| Compound | Case | Functional | Remark | Result |
|---|---|---|---|---|
| gaseous Ir(OAc)2 | name: bis(acetato)iridium | ωB97M-V//ωB97X-D3(BJ) | - | energy of the relaxed cation relative to the cation at the neutral geometry -0.18 eV; ΔE_relax (anion, neutral geometry → anion geometry) -0.14 eV |
| amorphous Ta2O5 with 4.7×10¹⁴ OH/cm² | reaction O-H* + O-Hf(NMe2)3* → (O)2Hf(NMe2)2* + HNMe2 (later ligand exchange; following O-H* + Hf(NMe2)4 → O-Hf(NMe2)3* + HNMe2; the grafted Hf is bonded to one O and one OH of the surface), slab model with a 1.27 nm² lateral cell | RPBE//r2SCAN+rVV10 | not checked against measurements; one patch of a glass that a learned potential made | desorption energy of the gaseous product 0.84 eV |